Simulation summary

1. short-circuited Ru(0001)/Hf0.5Zr0.5O2(111)/Ru(0001) capacitor with a polar Pca2_1 film, 6 cation planes thick, ordered alloy, hcp Ru strained to fit the film, abrupt single-domain model, polarization counted from cubic fluorite, polarized from bottom to top, with one added O atom just above cation plane 1 from the bottom (by its place in the cubic fluorite), one per 45 Å², neutral cell, planes counted from the interface that the polarization points away from: r²SCAN+rVV10 (remark: not checked against measurements; the defect is spread over several sites) out-of-plane polar cation–anion displacement in cation layer 1 0.34 Å, out-of-plane polar cation–anion displacement in cation layer 2 0.15 Å, out-of-plane polar cation–anion displacement in cation layer 3 0.14 Å, out-of-plane polar cation–anion displacement in cation layer 4 0.15 Å, out-of-plane polar cation–anion displacement in cation layer 5 0.15 Å, out-of-plane polar cation–anion displacement in cation layer 6 0.19 Å
2. BaTiO3(001) thin-film capacitor (polar tetragonal P4mm phase) with Ni-terminated NiAl(001) electrodes at zero bias (short circuit), tFE = 17 cation layers, BaO-terminated, NiAl (CsCl type) strained to the FE lattice, sharp interfaces, single domain, layer index starting at the interface at the tail of P: r²SCAN+rVV10 (remark: not checked against measurements) out-of-plane polar cation–anion displacement in cation layer 1 0.28 Å, out-of-plane polar cation–anion displacement in cation layer 2 0.09 Å, out-of-plane polar cation–anion displacement in cation layer 3 0.14 Å, out-of-plane polar cation–anion displacement in cation layer 4 0.13 Å, out-of-plane polar cation–anion displacement in cation layer 5 0.12 Å, out-of-plane polar cation–anion displacement in cation layer 6 0.13 Å